We ran r²SCAN+rVV10 on a single Rh adatom at a close-packed step on the Au(100) surface (remark: the adatom is metastable, as it's lower once it enters or rearranges the surface; functionals disagree on its spin) and found that its closest Au contact distance at the base of the step is 2.63 Å, its qB at the foot of the step is 0.19 e and its absolute value of the Hirshfeld magnetic moment at the step's foot is 1.06 Bohr magnetons.